Simulation summary

According to DFT (PBE), tetragonal Ca1 Co1 Pd1 Sb2 (space group I-4m2, no. 119) (in the CaPdCoAs₂ lattice) has a mean density of states in a window of roughly ±0.4 eV centred on E_F of 0.645 states/eV per atom and a largest local spin magnetic moment μ_spin of 0.768 μB.

At the r2SCAN+rVV10 level, orthorhombic ordered W₀.₅Mo₀.₅PI (space group Pmc2₁, no. 26) (under uniaxial strain of +2% in the [001] direction) shows a mean density of states in a window of roughly ±0.4 eV centred on E_F of 0.556 states/eV per atom.

According to WC, rhombohedral Li7 O6 Zr1 (space group R3, no. 146) has a mean density of states in a window of roughly ±0.4 eV centred on E_F of 0.397 states/eV per atom.

At the DFT (r2SCAN) level, orthorhombic N6 Nb5 Ta1 (space group Imm2, no. 44) (ε = -3% along [001], all other strain components zero) shows a mean density of states in a window of roughly ±0.4 eV centred on E_F of 0.098 states/eV per atom, an energy difference ΔE with respect to the unstrained lattice of 20.20 meV/atom and a uniaxial tensile stress (negative in compression) of -19.98 GPa.

According to DFT (PBEsol), spinel copper(II) gallate (space group Fd-3m, no. 227) has a mean density of states in a window of roughly ±0.4 eV centred on E_F of 0.459 states/eV per atom, a spin polarization near the Fermi level of -74.25 % and a largest local spin magnetic moment μ_spin of 0.617 μB.

At the r2SCAN+rVV10 level, monoclinic As2 In6 P1 Sb3 (space group Cm, no. 8) ((100) biaxial strain, ε = +0.5%) shows a mean density of states in a window of roughly ±0.4 eV centred on E_F of 0.401 states/eV per atom.

At the DFT (PBE) level, orthorhombic Hf3 Ni2 Si3 (space group Cmcm, no. 63) ((100) biaxial strain, ε = +2.4%) shows a mean density of states in a window of roughly ±0.4 eV centred on E_F of 0.489 states/eV per atom.

At the optB88-vdW+U level, orthorhombic Nb1 O8 V3 (space group Cmmm, no. 65) shows a mean density of states in a window of roughly ±0.4 eV centred on E_F of 0.137 states/eV per atom, a spin polarization near the Fermi level of 98.09 % and a largest local spin magnetic moment μ_spin of 1.401 μB.

According to DFT (PBE), hexagonal Mg2 Sr1 (space group P6₃/mmc, no. 194) has a mean density of states in a window of roughly ±0.4 eV centred on E_F of 0.711 states/eV per atom.

At the DFT (PBEsol) level, monoclinic Co1 Fe9 Pd1 Pt1 (space group Pm, no. 6) shows a mean density of states in a window of roughly ±0.4 eV centred on E_F of 0.845 states/eV per atom, a spin polarization near the Fermi level of -42.66 % and a largest local spin magnetic moment μ_spin of 2.741 μB.

At the DFT (PBEsol) level, hexagonal ordered RuSn₀.₅Si₀.₅ (space group P-6m2, no. 187) (in the Fe₂SnSi lattice) shows a mean density of states in a window of roughly ±0.4 eV centred on E_F of 1.067 states/eV per atom.

According to DFT-LDA, trigonal Hf1 Mo5 N6 (space group P-31m, no. 162) has a mean density of states in a window of roughly ±0.4 eV centred on E_F of 0.478 states/eV per atom.

According to PBE+D3(BJ), monoclinic Mo1 Se1 Te1 (space group Pm, no. 6) has a mean density of states in a window of roughly ±0.4 eV centred on E_F of 0.343 states/eV per atom.

At the PW91 level, trigonal Mo1 N3 W2 (space group P3m1, no. 156) shows a mean density of states in a window of roughly ±0.4 eV centred on E_F of 0.686 states/eV per atom.

At the DFT-LDA level, trigonal As1 B2 N1 (space group P3m1, no. 156) (external pressure of 2 GPa) shows a mean density of states in a window of roughly ±0.4 eV centred on E_F of 0.167 states/eV per atom.

At the DFT (PBE) level, monoclinic Ba1 Cu3 H2 O10 V2 (space group C2/m, no. 12) ((010) biaxial strain, ε = -1%) shows a mean density of states in a window of roughly ±0.4 eV centred on E_F of 0.414 states/eV per atom, an energy difference ΔE with respect to the unstrained lattice of 0.857 meV/atom and a mean in-plane normal stress in the tension-positive convention of -1.438 GPa.

According to DFT (PBEsol), orthorhombic C1 Cr4 N3 Nb4 (space group Amm2, no. 38) (+6.75% shear, axes [100] and [010]) has a mean density of states in a window of roughly ±0.4 eV centred on E_F of 0.419 states/eV per atom, an energy difference ΔE with respect to the unstrained lattice of 46.45 meV/atom and a shear stress of 19.78 GPa.

According to PBE+D3(BJ), GaVTe4 (space group P2/m) has a mean density of states in a window of roughly ±0.4 eV centred on E_F of 0.585 states/eV per atom and a largest local spin magnetic moment μ_spin of 1.156 μB.

According to DFT (PBEsol), tetragonal Na2 Sr1 Ta2 Te7 (space group I4/mmm, no. 139) has a mean density of states in a window of roughly ±0.4 eV centred on E_F of 0.578 states/eV per atom.

According to DFT (PBEsol), tetragonal Si3 Ti1 V4 (space group I4/mcm, no. 140) has a mean density of states in a window of roughly ±0.4 eV centred on E_F of 0.856 states/eV per atom.

According to DFT (PBE), monoclinic ordered Ta₀.₅Nb₀.₅VN₂ (space group Pm, no. 6) has a mean density of states in a window of roughly ±0.4 eV centred on E_F of 0.171 states/eV per atom.

At the DFT (PBEsol) level, monoclinic Nb1 S4 Te4 W3 (space group Pm, no. 6) shows a mean density of states in a window of roughly ±0.4 eV centred on E_F of 0.378 states/eV per atom.

At the optB88-vdW level, trigonal Co9 Nb1 Ta2 (space group P-3m1, no. 164) ((10-10) biaxial strain, ε = +2%) shows a mean density of states in a window of roughly ±0.4 eV centred on E_F of 1.054 states/eV per atom.

According to DFT (PBEsol), monoclinic Nb1 O4 V1 (space group Pc, no. 7) has a mean density of states in a window of roughly ±0.4 eV centred on E_F of 0.404 states/eV per atom, a spin polarization near the Fermi level of 68.87 % and a largest local spin magnetic moment μ_spin of 1.621 μB.